Crystal, Space group, Theory, Absolute value of eQV_zz/h at the nitrogen nucleus [MHz], Highest ν_NQR(N) [MHz], Electric field gradient Vzz at Br [×10²¹ V/m²], ηQ(Br), Absolute value of eQV_zz/h at the bromine nucleus [MHz], Highest ν_NQR(Br) [MHz]
C10H24BrN2NaO5, C2, r²SCAN+rVV10, 0.149, 0.134, 1.02, 0.35, 7.60, 3.88